First-principles data

cubic Ta-Fe-Ru compound TaFeRu₂ in Fm3̄m, no. 225 by r2SCAN → K0 254 GPa
orthorhombic lanthanum yttrium ruthenium silicide (LaYRu₄Si₄) in Cmmm, no. 65 by r2SCAN → K0 143 GPa
AgBi15O8F32 in P1 by r2SCAN+rVV10 → K0 61 GPa
orthorhombic Hf-Cu-Au compound Hf₄CuAu₃ in Pmm2, no. 25 by PBEsol → K0 148 GPa
InGaO3 in Pna21 by LDA → K0 196 GPa
tetragonal Rb₂Sr₂GeNb₂O₁₀ in P4/mmm, no. 123 by r2SCAN → K0 103 GPa
monoclinic scandium ruthenium germanide (Sc₂RuGe₂) in C2/m, no. 12 by r2SCAN → K0 118 GPa
MgSc5N6 in C2/m by r2SCAN → K0 198 GPa
rhombohedral NaSrZnSiC₆ in R3m, no. 160 by r2SCAN → K0 91 GPa
tetragonal rhodium indium antimonide (Rh₂In₃Sb) in I4̄m2, no. 119 by r2SCAN → K0 102 GPa
monoclinic rubidium niobium oxide (Rb₄Nb₉O₁₆) in Cm, no. 8 by r2SCAN → K0 114 GPa
alpha-disodium disilicate by r2SCAN → K0 63 GPa
Ba9Sc2Hf6O23F2 in I4/mmm by r2SCAN → K0 142 GPa
monoclinic rubidium bismuth oxide (RbBiO₂) in C2/c, no. 15 by r2SCAN → K0 28 GPa
rhombohedral Pd-Pt compound Pd₂Pt₃ in R3̄m, no. 166 by r2SCAN → K0 233 GPa
SrPtO3 in R-3 by r2SCAN → K0 134 GPa
MgZnBe2Te4 in P21 by r2SCAN+rVV10 → K0 52 GPa
monoclinic thallium strontium niobium oxide (TlSr₂NbO₆) in P2₁/c, no. 14 by PBEsol → K0 139 GPa
monoclinic Ga₂BAs₃ in Cc, no. 9 by r2SCAN → K0 89 GPa
rhombohedral potassium palladium iodide (K₆PdI₄) in R3̄c, no. 167 by r2SCAN+rVV10 → K0 11 GPa
tetragonal Rb-Ba-Au compound Rb₂BaAu₄ in I4̄2d, no. 122 by r2SCAN → K0 17 GPa
trigonal barium tantalum sulfide (Ba₄Ta₂S₉) in P321, no. 150 by r2SCAN → K0 41 GPa
orthorhombic Cd₂InO₂(BO₃) in Pbam, no. 55 by r2SCAN → K0 145 GPa
trigonal titanium silver oxide (Ti₂AgO) in P3̄m1, no. 164 by r2SCAN → K0 153 GPa
monoclinic ordered SnSe₀.₅S₀.₅ in P2₁/m, no. 11 by r2SCAN+rVV10 → K0 32 GPa
hexagonal Ba-Ir-Zn compound BaIr₂Zn₃ in P6/mmm, no. 191 by r2SCAN → K0 108 GPa
rhombohedral scandium indium oxide (ScIn₂O₂) in R3̄m, no. 166 by r2SCAN → K0 69 GPa
monoclinic Cu₅Ga₅O₁₀N₂ in P2/m, no. 10 by r2SCAN+U+rVV10 → K0 48 GPa
SnSe2 in I-42d by r2SCAN+rVV10 → K0 19 GPa
tetragonal ditantalum boride in I4/m, no. 87 by r2SCAN → K0 258 GPa
alpha-disodium disulfide by r2SCAN+rVV10 → K0 32 GPa
monoclinic potassium barium tantalum oxide (K₃Ba₂TaO₆) in C2/m, no. 12 by r2SCAN+rVV10 → K0 65 GPa